DFT results

bare (-111) surface of monoclinic HfO2, surface O atom (bonded to 3 Hf, and to Sn of the adsorbate; 0.4 Å below the adsorbate-free surface's top heavy atom) beside intact adsorbed Sn(NMe2)4, coverage 0.76 per nm² / HSE06 ΔSCF on r2SCAN+rVV10 geometries (remark: its lab check passed, but had no case like this) / binding energy E_b of the oxygen 1s level with respect to the vacuum level of the surface without adsorbates (calibrated to one measured line): 535.20 eV / O 1s relative binding energy (substrate line set to zero): -0.29 eV
α-cristobalite SiO2(101) at a hydroxyl coverage of 4.9 nm⁻² (one OH per silanol Si), reaction O-Ta(NMe2)4* + H2 → O-TaH(NMe2)3* + HNMe2 (co-reactant's ligand exchange; following O-H* + Ta(NMe2)5 → O-Ta(NMe2)4* + HNMe2; the grafted Ta is bonded to one O of the surface), 1.63 nm² cell / r2SCAN+rVV10 / post-reaction HOMO level of the slab relative to E_vac (any gaseous by-product removed): -5.24 eV / slab LUMO energy relative to vacuum after the reaction step (any gaseous product removed): -1.56 eV / change in outward dipole moment per cell from the pre-reaction to the post-reaction surface (any gaseous product removed): 0.27 e Å